Calculated properties

* gaseous GaMe(NHtBu), name: (tert-butylamido)(methyl)gallium: binary-encounter-Bethe (BEB) theory on Hartree-Fock orbitals with an ωB97M-V threshold (remark: this method missed its lab check) peak total electron-impact ionization cross section 18.9 Å²
* ZrO2 (Pca21), polar orthorhombic, axes b < c < a, shear on the (001) plane along [100], other stress components relaxed: DFT (r2SCAN) lowest phonon frequency (of the zone-centre optical modes, negative if imaginary, at 6.1% shear strain) 2.89 THz
* InN (space group P63mc) with 1.39% Si occupancy of the In sites (4.5×10²⁰ Si atoms per cm³), periodic charge-neutral doping, pristine r2SCAN lattice constants, SOC not included: TASK on r²SCAN geometries (remark: the same calculation in HSE06 missed its lab check) computed change in the band gap (undoped host with as many electrons in jellium) -0.024 eV, rise of the absorption edge (undoped host with as many electrons in jellium) 1.263 eV, optical effective mass (undoped host with as many electrons in jellium) 0.307 m_e, unscreened plasma energy (undoped host with as many electrons in jellium) 1.41 eV
* homogeneous gas-phase protolytic reaction between Ta(CH3)3Cl2 and HCl producing Ta(CH3)2Cl3 and CH4: transition-state theory with Eckart tunneling on ωB97M-V//ωB97X-D3(BJ) (remark: this method missed its lab check on rates) log10 of the rate constant in cm³ molecule⁻¹ s⁻¹ (100 °C, high-pressure limit) -18.5, log10 of the rate constant in cm³ molecule⁻¹ s⁻¹ (200 °C, high-pressure limit) -17.4, log10 of the rate constant in cm³ molecule⁻¹ s⁻¹ (300 °C, high-pressure limit) -16.6, log10 of the rate constant in cm³ molecule⁻¹ s⁻¹ (400 °C, high-pressure limit) -16.0
* O interstitial near the HfO2/GaN(0001) interface, 4.4 Å into the amorphous HfO2 from interface 2, the N face, (000-1), of GaN against HfO2, bonded to 3 Hf + 1 O at charge 0, bonded to 4 Hf at charge -2, Fermi level at the VBM of GaN, against O2 molecules: DFT (r2SCAN) (remark: one site in one model; not converged with the cell's size; not checked against measurements) formation energy (charge -1) 1.08 eV, formation energy (charge -2) 1.16 eV
* GaN(0001), with OH on three in four of the top Ga atoms and H2O on the rest, after adsorbing 5.7 HCl per nm², reaction HCl(g) → HCl(surface, split or whole), 1.05 nm² cell: HSE06//r²SCAN+rVV10 (remark: not checked against measurements; a rebuilt layer, which a real surface needn't reach; the polar slab has an unscreened field; the starting surface has a lower form) mean reaction energy (from 3.8 per nm² up to this coverage) -0.70 eV
* α-In2Se3-type Al2SSe2 monolayer ordered S-Al-Se-Al-Se upward, polar structure (tetrahedral metal below), homogeneous polarization reversal with the lattice held fixed: DFT (PBEsol) (remark: not checked against measurements) switching barrier (from the polar form) 99.07 meV per 5-atom cell, switching barrier (back from the reversed form) 44.56 meV per 5-atom cell
* gaseous YEtCl2, name: dichloro(ethyl)yttrium: binary-encounter-Bethe (BEB) theory on G0W0 levels//ωB97X-D3(BJ) (remark: not checked against measurements) total electron-impact ionization cross section at 70 eV 17.7 Å², total electron-impact ionization cross section at 100 eV 16.9 Å², total electron-impact ionization cross section at 200 eV 13.1 Å², total electron-impact ionization cross section at 500 eV 7.49 Å², total electron-impact ionization cross section at 1000 eV 4.49 Å²
* diamond-cubic Ge, S on a lattice site neighboring Al on a lattice site, ground-state structure at each charge state q: hybrid DFT (HSE06) lowest principal value of the elastic dipole (positive if it expands the crystal) (charge -1, Fermi level at the valence band top) -3.9 eV, middle principal value of the elastic dipole (positive if it expands the crystal) (charge -1, Fermi level at the valence band top) -2.0 eV, highest principal value of the elastic dipole (positive if it expands the crystal) (charge -1, Fermi level at the valence band top) 10.0 eV
* TaN (P-62m), B interstitial defect, most stable site, B taken from α-rhombohedral B: PBEsol on rescaled r²SCAN geometries (remark: not checked against measurements) solution energy (without zero-point energy) 3.31 eV
* amorphous gallium-zinc oxide (5:1 Ga:Zn), O atom (neighbours Ga at 1.84 Å (which has 4 O), Ga at 1.93 Å (5 O), Zn at 1.97 Å (4 O)), sample 4, generated by quenching, no defect introduced, smeared by 1 eV, energy axis anchored to the peak position measured for ZnO: r²SCAN with half a core hole (remark: such values missed their lab check; a learned potential made the glass) onset of the O K-edge absorption (where the cross-section reaches 0.25 Mb) 532.72 eV, centroid of the O K-edge absorption (over 528 to 548 eV) 539.11 eV, peak energy of the O K-edge absorption (1st of 4 peaks) 536.0 eV, peak energy of the O K-edge absorption (2nd of 4 peaks) 538.5 eV, peak energy of the O K-edge absorption (3rd of 4 peaks) 541.9 eV, peak energy of the O K-edge absorption (4th of 4 peaks) 544.8 eV
* amorphous Ga-Zn oxide (Ga:Zn = 2:1), O atom (bonded to 3 Ga at 1.85 to 1.95 Å), defect-free, quenched sample 7: DFT (r2SCAN) (remark: such values missed their lab check; a learned potential made the glass) quadrupole coupling C_Q of ¹⁷O 5.36 MHz, field-gradient asymmetry η 0.13
* decomposition of adsorbed SiCl3 to adsorbed SiCl2 and adsorbed Cl on silicon-terminated HfSi(210) (indexed with b < c < a): rev-vdW-DF2 (remark: this method missed its lab check) activation barrier from the adsorbed reactant 0.08 eV
* interstitial H in amorphous In-W oxide (In:W = 5:1), 165-atom sample no. 2: HISS (remark: a learned potential made the glass; not checked against measurements) transition level below conduction band (+1/-1, between each charge's most stable site, counting only the hydride at -1) -0.36 eV, transition level below conduction band (+1/-1, between each charge's most stable site) -0.04 eV
* hydroxylated (-111) face of monoclinic-phase HfO2 bearing 2.3 terminal and 2.3 bridging OH groups per square nanometer, C atom (in C9H16HfN2; bonded to H, 2 C and Hf; one of 5 alike) of the adsorbed product of the step O-Hf(C5H5)(NMe2)2* + O → O-Hf(C5H5)(NMe2)(NMeCH2)* + OH (earlier: HfCp(NMe2)3 binds at O-H and loses NMe2 as HNMe2), θ = 0.76 nm⁻²: PBEsol ΔSCF on r²SCAN+rVV10 geometries (remark: its lab check passed, but had no case like this; the product may have lower forms) core-level C 1s binding energy (from the vacuum level of the adsorbate-free surface, calibrated to one measured line) 289.64 eV
* MgZnO2 (Pmc21), C interstitial defect, atomically ordered alloy: r²SCAN with HSE06 band edges (remark: a lower state may be missing; a charge may not be stable; an unsure finite-size correction; the host's gap may be too narrow) transition level above valence band (+4/+2) 1.17 eV, transition level below conduction band (+4/+2) 2.70 eV
* a (100) superlattice of anatase TiO2 and HfO2, 2 and 1 cation planes in turn, stress-free, space group Imma: r²SCAN+rVV10 (remark: not checked against measurements; functionals give different space groups) effective coordination number of Hf 5.9, largest displacement of Hf from its ideal site 0.07 Å, largest displacement of O from its ideal site 0.11 Å
* uncoated rutile-phase TiO2(110), ordered monolayer of the thiol C6HF5S (R-SH → RS* + H*, R = pentafluorophenyl, H* on a surface anion), Γ = 2.09 molecules nm⁻², 2/cell: optB88-vdW on rev-vdW-DF2 geometries (remark: this kind of calculation missed its lab check; sensitive to the slab's thickness; such changes were mostly too negative) change in work function on coating (the step in the vacuum level, with no band bending) 0.01 eV
* amorphous Ga-Zn oxide (Ga:Zn = 1:5), H atom (of a hydroxyl; nearest O at 1.012 and 1.54 Å; its O has Ga at 1.85 Å (which has 4 O), Zn at 1.93 Å (4 O)) at interstitial H (charge -1; as a hydroxyl; nearest metals Ga at 2.2 Å, Ga at 2.5 Å, Zn at 2.6 Å, Zn at 2.6 Å and Zn at 2.9 Å): LAK on r²SCAN geometries (remark: such values missed their lab check, which had only other elements; a learned potential made the glass; it may ionize in a larger cell; metals trap two of the electrons, and in HSE06 such forms are almost never as stable as charge +1) quadrupole coupling C_Q of ²H 0.163 MHz, field-gradient asymmetry η 0.11
* product complex of the gas-phase protolysis Mo(CH2CHCH2)Cp(CO)2 + CH3CH(CH3)OH → Mo(CH3CH(CH3)O)Cp(CO)2 + CH3CHCH2, total electron spin 0: PBE0-D3(BJ)//ωB97X-D3(BJ) (remark: not checked against measurements) enthalpy at 298 K relative to the separated reactants 16.6 kJ/mol
* LaCl3(10-10), reaction La(HCOO)* + 2 Cl* → La vacancy + LaCl2(HCOO)(g) at a top La atom (originally bonded to 8 Cl), 1.96 nm² cell: r²SCAN+rVV10 (remark: not checked against measurements) desorption energy of the etch product 5.03 eV
* gaseous Sn(tBu)(NMe2)3, name: (tert-butyl)tris(dimethylamido)tin: binary-encounter-Bethe (BEB) theory on G0W0 levels//ωB97X-D3(BJ) (remark: not checked against measurements) total electron-impact ionization cross section at 50 eV 40.8 Å², total electron-impact ionization cross section at 70 eV 42.7 Å², total electron-impact ionization cross section at 100 eV 41.2 Å², total electron-impact ionization cross section at 200 eV 32.2 Å², total electron-impact ionization cross section at 500 eV 18.7 Å², total electron-impact ionization cross section at 1000 eV 11.3 Å²
* hydrogen interstitial defect in a-In-Si-O, In/Si = 5/1, Fermi level at the conduction band edge, relative to ½H2: DD-PBE0 (remark: a learned potential made the glass; not checked against measurements) standard deviation over sites of the formation energy (charge +1) 0.29 eV, standard deviation over sites of the formation energy (charge -1, counting only the hydride at -1) 0.23 eV
* reaction CoCp(CO)2* → CoCp(CO)* + CO* on Si-terminated CoSi2(111) precovered with 6.1 Co per nm², cell cross-section 1.49 nm^2: optB88-vdW//rev-vdW-DF2 (remark: the same calculation in rev-vdW-DF2 missed its lab check on clean surfaces' barriers) energy of the transition state relative to the gas-phase reactant -2.87 eV, energy of the transition state less that on the clean surface, both relative to the gas -2.43 eV